Calculated properties

[HSE] Bi2TiO5 in Cmc21: cell volume per atom = 16.0 Å^3/atom
[rSCAN] CaSrSTe in R3m: electron effective mass m* = 0.39 m0
[HSE] CSi₃ in Pmmn, #59: computed Eg = 0.00 eV
[HSE] AuC₄N₄Rb₃ in R3c, #161: ΔEf = -0.17 eV per atom